Computed values

Calculations on trigonal Ba2CaPo3 in P-3m1 with r2SCAN+rVV10 yield a minimum calcium–polonium bond distance d_min of 3.32 Å and a minimum barium–polonium bond distance d_min of 3.54 Å.
With DFT-r2SCAN, we obtain for monoclinic ordered PdGe0.5Si0.5 in P2_1/m a minimum palladium–silicon bond distance d_min of 2.42 Å and a minimum palladium–germanium bond distance d_min of 2.51 Å.